## Ir3Pt intermetallic [I4/mmm], (100)-oriented surface, 3.8 Å film
HSE06 results
density of states within about 0.2 eV of the Fermi level: 0.986 states/eV per atom

## Al2O3 [P63/mmc], (10-10) surface, 7.8 Å film
LDA results
calculated smallest direct gap: 2.886 eV
experiment: bulk Al2O3 (sapphire, R-3c): band gap = 8.86 eV (perpendicular orientation)

## Ti2GaGe3, (010) film, about 11 Å thick (on the ordered crystal's own axes), with Hf for the outermost Ti
PBEsol results
calculated band gap: 0.0 eV

## Sc10CoNi intermetallic [P-1]
PBEsol results
density of states within about 0.4 eV of the Fermi level: 1.283 states/eV per atom
energy of mixing from Sc5Co and Sc5Ni in the C2/m structure: -0.788 meV/atom

## IrGaGe2 [Cmcm]
PBEsol results
formation energy: -0.3 eV per atom

## ZrW2O8, S substituting for O (1-fold site) in a sheet, 1 in 24
PBEsol results
remark: doubtful
ionization potential: 7.9 eV

## AgGaSe2 (silver gallium selenide) [P-4m2], Al incorporated on the Ga sublattice (Al(Ga)), 1 in 8
r2SCAN results
lattice constant a: 3.952 Å
lattice constant c: 6.347 Å
mean distance from the doped site to its 4 nearest neighbours: 2.414 Å
change in volume per atom: -0.076 %

## Sc2CuGa2 intermetallic [C2/m], neutral Cu vacancy (V(Cu)), 30-atom cell
HSE06 results
density of states within about 0.4 eV of the Fermi level: 0.471 states/eV per atom

## NbPd14Au [P4/mmm], neutral Au-on-Pd antisite (site 2 of 5), 32-atom cell, from the pure elements
r²SCAN+SOC results
formation energy: -0.3 eV

## Ba2MgPd4Sb3 (barium magnesium palladium antimonide) [P-4m2], neutral antisite Pd on the Sb sublattice (Pd(Sb)) (4-fold site), 30-atom cell, from the pure elements
PBEsol results
formation energy: 2.1 eV

## FePt3Ga intermetallic [C2/c], (010)-oriented surface, 14.5 Å film
PBEsol results
density of states within about 0.2 eV of the Fermi level: 0.737 states/eV per atom
spin polarisation near the Fermi level: -42.30 %
largest spin moment on one atom: 3.116 μB

## MnBiSe2Br (010) [Pnma], 8.0 Å film
PBEsol results
remark: not the ground state
net magnetic moment: 1.0 μB per atom

## ZrTaSi (zirconium tantalum silicide) [I4/mmm], (001)-oriented surface, 7.3 Å film
LDA results
work function: 3.0 eV

## ThFe2Ge2 (thorium iron germanide) [I4/mmm]
HSE03 results
calculated band gap: 0.0 eV

## Rb2MgCrH6 (rubidium magnesium chromium hydride) [P-3m1]
HSE06 results
volume: 16 Å³ per atom

## Sc2RuAgC (scandium ruthenium silver carbide) [P4/mmm], N incorporated on the C sublattice (N(C)), 1 in 6
PBEsol results
density of states within about 0.4 eV of the Fermi level: 0.504 states/eV per atom